Simulation summary

Formula & Space group & Case & Functional & Calculated band gap [eV] & measured \\
\hline
NaAlS2 & I-4m2 & - & B3PW91 & 3.94 & - \\
YSbO$_3$ & R3m, rhombohedral & - & HSE06 & 4.79 & - \\
CaGa2As2O7 & R32 & - & GW (G0W0 from r²SCAN) & 6.33 & - \\
wurtzite cadmium sulfide & P6$_3$mc, hexagonal & (0001)-plane biaxial strain: +4.5% & LDA & 0.89 & unstrained CdS (wurtzite, P63mc): band gap = 2.5 eV (bulk) \\